According to DFT (PBE), a neutral Si vacancy (site 2 of 5) in GeSi5C5Sn (Cm) (36-atom cell) (remark: doubtful) has a mean density of states in a window of roughly ±0.4 eV centred on E_F of 0.201 states/eV per atom.

According to r²SCAN+rVV10, Co3Ni2Si10 (Immm) has a mean density of states in a window of roughly ±0.4 eV centred on E_F of 0.204 states/eV per atom.

According to DFT (PBE), a nanosheet of MnPSe3 has a mean density of states in a window of roughly ±0.4 eV centred on E_F of 0.338 states/eV per atom, a spin polarization P close to the Fermi level of 34.77 % and a max. atomic spin moment m_s of 3.910 μ_B.

According to DFT (PBE), a neutral silicon-on-iridium antisite defect in IrPtSi2 (P2_1/m) (32-atom cell) has a mean density of states in a window of roughly ±0.4 eV centred on E_F of 0.188 states/eV per atom.